Computed values

compound & symmetry & method & result \\
\hline
C1 Se5 V4 & C2/m, no. 12 & r2SCAN with spin–orbit coupling & magnetic anisotropy constant K 0.11 MJ/m³; magnetic anisotropy energy (MAE) 0.060 meV per magnetic atom \\
C16H12BrFO2S & P-1, no. 2 & r2SCAN+rVV10 & effective hole mass along a direction 2 degrees from the crystallographic b axis 2.9 m₀ \\